According to HSE06-D3//r2SCAN+rVV10, 1,3-dimethylimidazol-2-ylidene adsorbed on hydroxylated monoclinic HfO2(-111), with 2.3 terminal OH and 2.3 bridging OH per nm² (molecular adsorption, coverage 0.76 nm⁻²) (remark: not checked against measurements) has an adsorption energy (negative if bound) of -1.86 eV.